DFT results

1. BaSrF4 (space group P4/mmm): LDA (remark: doubtful: it includes the strain energy of another functional's geometry) enthalpy of mixing ΔH_mix from the Fm-3m end members BaF2 and SrF2 15.41 meV per atom